At the the study of a defect (r2SCAN, against HSE06's band edges) level, Cl at an interstitial site in calcium metagermanate perovskite (Pnma, no. 62) shows a ΔEf of the defect at midgap under optimal growth conditions for its formation of 7.72 eV and a chlorine interstitial defect formation energy relative to the pure element, with the Fermi level at midgap of 6.52 eV.
At the the study of a defect (r2SCAN, against HSE06's band edges, with one trapped carrier's self-interaction removed) level, an Ag-on-Be substitution in wurtzite beryllium monosulfide shows a ΔEf of the defect at midgap under optimal growth conditions for its formation of 0.57 eV.
According to the study of a defect (r2SCAN+rVV10, against HSE06's band edges), H at an interstitial site in AuP5O13 (Cc, no. 9) has a ΔEf of the defect at midgap under optimal growth conditions for its formation of 1.34 eV.
According to the study of a defect (r2SCAN, against HSE06's band edges), a P-on-S substitution in Tl3Ga9O2S13 (P-6, no. 174) has a ΔEf of the defect at midgap under optimal growth conditions for its formation of 1.35 eV.
According to the study of a defect (r2SCAN+rVV10, against HSE06's band edges, with one trapped carrier's self-interaction removed), a N-on-O substitution in Li3NdOTeSe (P4/nmm, no. 129) has a ΔEf of the defect at midgap under optimal growth conditions for its formation of 0.25 eV.
At the the study of a defect (r2SCAN+rVV10, against HSE06's band edges) level, a Cl-on-S substitution in In2SeS2 (R-3m, no. 166) shows a ΔEf of the defect at midgap under optimal growth conditions for its formation of -0.68 eV.
According to the study of a defect (r2SCAN+rVV10, against HSE06's band edges, with one trapped carrier's self-interaction removed), a Si-on-P substitution in InAl2P3 (Cmc21, no. 36) has a ΔEf of the defect at midgap under optimal growth conditions for its formation of 1.35 eV.
According to the study of a defect (r2SCAN+rVV10, against HSE06's band edges), interstitial H in MgHg3S4 (P-43m) has a ΔEf of the defect at midgap under optimal growth conditions for its formation of 0.64 eV.
At the the study of a defect (r2SCAN, against HSE06's band edges, with one trapped carrier's self-interaction removed) level, Li at an interstitial site in Ga3Al5O12 (R3, no. 146) shows a ΔEf of the defect at midgap under optimal growth conditions for its formation of 1.30 eV and a midgap interstitial formation energy E_form relative to the elemental phase of -1.05 eV.
At the the study of a defect (r2SCAN, against HSE06's band edges, with one trapped carrier's self-interaction removed) level, a Cu-on-Zn substitution in ZnGaPS (Pmn21, no. 31) shows a ΔEf of the defect at midgap under optimal growth conditions for its formation of -0.15 eV.
At the the study of a defect (r2SCAN, against HSE06's band edges) level, Li at an interstitial site in vaterite lutetium orthoborate (C2/c, no. 15) shows a ΔEf of the defect at midgap under optimal growth conditions for its formation of 0.47 eV and a lithium interstitial defect formation energy relative to the pure element, with the Fermi level at midgap of -0.53 eV.
According to the study of a defect (r2SCAN, against HSE06's band edges), N on O's site in K2PbOTe (P-1) has a ΔEf of the defect at midgap under optimal growth conditions for its formation of 3.05 eV.
At the the study of a defect (r2SCAN+rVV10, against HSE06's band edges) level, a Cd-on-Al substitution in Al2SeS (R3m, no. 160) shows a ΔEf of the defect at midgap under optimal growth conditions for its formation of 0.99 eV.
According to the study of a defect (r2SCAN+rVV10, against HSE06's band edges), Al on Si's site in Mg2SnSiP4 (I-4) has a ΔEf of the defect at midgap under optimal growth conditions for its formation of 0.56 eV.
According to the study of a defect (r2SCAN, against HSE06's band edges), H at an interstitial site in LaCu3S3 (Pnma, no. 62) has a ΔEf of the defect at midgap under optimal growth conditions for its formation of 1.48 eV.
According to the study of a defect (r2SCAN, against HSE06's band edges), interstitial H in HgCd2SeS2 (Cmc21) has a ΔEf of the defect at midgap under optimal growth conditions for its formation of 0.78 eV.
At the the study of a defect (r2SCAN, against HSE06's band edges, with one trapped carrier's self-interaction removed) level, N on O's site in Ga4Sb2O9 (Pbam) shows a ΔEf of the defect at midgap under optimal growth conditions for its formation of 2.34 eV.
At the the study of a defect (r2SCAN, against HSE06's band edges) level, Na at an interstitial site in α-bismuth sesquioxide shows a ΔEf of the defect at midgap under optimal growth conditions for its formation of 1.00 eV and a sodium interstitial defect formation energy relative to the pure element, with the Fermi level at midgap of -0.64 eV.
At the the study of a defect (r2SCAN+rVV10, against HSE06's band edges) level, a Sb-on-Te substitution in dicesium telluride (Pnma, no. 62) shows a ΔEf of the defect at midgap under optimal growth conditions for its formation of 0.64 eV.
At the the study of a defect (r2SCAN, against HSE06's band edges) level, H at an interstitial site in BiCuS (P1, no. 1) shows a ΔEf of the defect at midgap under optimal growth conditions for its formation of 0.98 eV.
At the the study of a defect (r2SCAN, against HSE06's band edges, with one trapped carrier's self-interaction removed) level, a Na-on-Ca substitution in SrCa12Bi4Se2Br10 (I4/mmm, no. 139) shows a ΔEf of the defect at midgap under optimal growth conditions for its formation of 0.12 eV.
At the the study of a defect (r2SCAN, against HSE06's band edges, with one trapped carrier's self-interaction removed) level, a N-on-O substitution in MgAu2HfO4 (Pbcn, no. 60) shows a ΔEf of the defect at midgap under optimal growth conditions for its formation of 3.85 eV.
According to the study of a defect (r2SCAN, against HSE06's band edges), H at an interstitial site in Ca4SnS5 (C2/m, no. 12) has a ΔEf of the defect at midgap under optimal growth conditions for its formation of 1.88 eV.
At the the study of a defect (r2SCAN, against HSE06's band edges) level, a P-on-S substitution in Sc2SeS2 (Immm, no. 71) shows a ΔEf of the defect at midgap under optimal growth conditions for its formation of 1.26 eV.
According to the study of a defect (r2SCAN, against HSE06's band edges, with one trapped carrier's self-interaction removed), interstitial Li in LaBiMgTiO6 (R3) has a ΔEf of the defect at midgap under optimal growth conditions for its formation of 2.03 eV and a lithium interstitial defect formation energy relative to the pure element, with the Fermi level at midgap of -0.35 eV.
At the the study of a defect (r2SCAN, against HSE06's band edges) level, a N-on-O substitution in KTl3UO5 (Cm, no. 8) shows a ΔEf of the defect at midgap under optimal growth conditions for its formation of 3.08 eV.
According to the study of a defect (r2SCAN+rVV10, against HSE06's band edges), H at an interstitial site in OsGa2 (Fddd, no. 70) has a ΔEf of the defect at midgap under optimal growth conditions for its formation of 1.99 eV.
At the the study of a defect (r2SCAN, against HSE06's band edges, with one trapped carrier's self-interaction removed) level, interstitial H in KTaSi2O7 (P4bm) shows a ΔEf of the defect at midgap under optimal growth conditions for its formation of 0.13 eV.
At the the study of a defect (r2SCAN+rVV10, against HSE06's band edges, with one trapped carrier's self-interaction removed) level, P on S's site in CdZnBe3S5 (P1) shows a ΔEf of the defect at midgap under optimal growth conditions for its formation of 0.66 eV.
According to the study of a defect (r2SCAN+rVV10, against HSE06's band edges), H at an interstitial site in HgBe7Te8 (F-43m, no. 216) has a ΔEf of the defect at midgap under optimal growth conditions for its formation of 1.77 eV.
According to the study of a defect (r2SCAN, against HSE06's band edges, with one trapped carrier's self-interaction removed), Zn on the Ga site in Zn2Ga2S5 (P1, no. 1) has a ΔEf of the defect at midgap under optimal growth conditions for its formation of -0.33 eV.
According to the study of a defect (r2SCAN, against HSE06's band edges), P on S's site in Cd2Ga2S5 (C2) has a ΔEf of the defect at midgap under optimal growth conditions for its formation of 1.37 eV.